Formula, System, Theory, Remark, Elastic stiffness constant C11 [GPa], Elastic stiffness constant C12 [GPa], Elastic stiffness constant C13 [GPa], Elastic stiffness constant C33 [GPa], Elastic stiffness constant C44 [GPa]
wurtzite Al₀.₇₅Sc₀.₂₅N alloyed with Lu at 2.08% of the cation sites, "σ = 0, monodomain, single SQS configuration, Al₃₅Sc₁₂LuN₄₈", r²SCAN+rVV10, not checked against measurements, 325, 147, 130, 245, 104